With r2SCAN+rVV10, we obtain for Ac₂O₂Te (space group I4/mmm) an E_f of -3.32 eV/atom.
Calculations on a (331)-oriented GaPd₂Sc surface (space group Fm-3m) with DFT (PBE) yield a surface formation energy of 1.30 J/m^2.